* C on O's site with added F near the interface of amorphous Al2O3 on amorphous InGaZnO4, 2.8 Å into the amorphous InGaZnO4 from interface 1: hybrid DFT (HSE06) (remark: one site in one model; includes a wider rearrangement of the stack; an unsure charge correction; not checked against measurements) energy to release F to an interstitial site 6.3 Å into amorphous InGaZnO4, Fermi level at the VBM of amorphous InGaZnO4 0.81 eV, Eb (positive if bound) vs. interstitial F 6.3 Å into amorphous InGaZnO4, EF at mid-gap of amorphous InGaZnO4 0.81 eV, energy to release F to an interstitial site 6.3 Å into amorphous InGaZnO4, Fermi level at the CBM of amorphous InGaZnO4 0.92 eV